Calculated properties

At the VASP (HSE06 single points, Freysoldt) level, polar HfO2 with a vacant four-coordinated site next to tin and titanium at a relative chemical potential Δμ(O) of −2 eV shows a depth of the first electron of 2.85 eV and an optical depth of the first electron of 4.35 eV.